DFT results

hydroxylated (001) face of monoclinic-phase ZrO2 bearing 7.5 bridging OH groups per square nanometer, surface Zr atom (bonded to 6 O, and to N of the adsorbate; 1.1 Å below the adsorbate-free surface's top heavy atom) beside the adsorbed product of the step O-H* + Ta(NMe2)5 → O-Ta(NMe2)4* + HNMe2, θ = 0.93 nm⁻² / r2SCAN+rVV10 (remark: the product may have lower forms) / shortest Zr–O bond 2.05 Å / distance from Zr to its farthest bonded O neighbor 2.25 Å / zirconium–nitrogen bond distance to the adsorbate 2.54 Å